First-principles data

| formula | system | theory | remark | result |
|---|---|---|---|---|
| bare monoclinic ZrO2(001) | etch step SF4(g) → 2 F (each on 2 Zr) + SF2 (on 1 O), with the surface's Zr-O parted (SF4 breaking its S-F bond), 1.07 nm² cell | r2SCAN+rVV10 | not checked against measurements; no saddle was found; the surface is metastable, as it has a lower form | energy barrier from the start of the reaction path 0.00 eV |
| clean GaAs(111)B(2×2) slab | reaction PH2C(CH3)3(g) → PHC(CH3)3* + H* (dissociative adsorption) at two atoms of one trimer (bare As and bare As), surface supercell of 1.66 nm² | rev-vdW-DF2//r2SCAN+rVV10 | r2SCAN+rVV10 missed its lab check on barriers | forward reaction barrier from the adsorbed state 2.11 eV; ETS − E(separated reactants) 1.70 eV; reverse activation energy 1.65 eV; overall energy barrier (largest rise from any state to a later one) 2.11 eV |